First-principles data

ScRuNiIn (F-43m) by PBEsol => density of states within about 0.2 eV of the Fermi energy 0.347 states/eV per atom, average Fermi velocity 3.720 10⁵ m/s, Voigt–Reuss–Hill shear modulus 63.83 GPa, polycrystalline Young's modulus (Hill) 168.3 GPa, elastic stiffness constant C11 213.8 GPa, elastic stiffness constant C12 125.0 GPa
TiCrNiAl (F-43m), uniaxial strain ∥ [001]: +1.2% by AM05+SOC => density of states within about 0.2 eV of the Fermi energy 1.830 states/eV per atom, largest atomic spin magnetic moment 1.637 Bohr magnetons, largest single-atom μ_orb (magnitude) 0.020 Bohr magnetons